Computed values

| crystal | symmetry | expt. | functional | calculated direct band gap [eV] |
|---|---|---|---|---|
| 10H-ZnS | P6$_{3}$mc | ZnS (sphalerite, F-43m): band gap = 3.6 eV (at Γ) | LDA | 2.073 |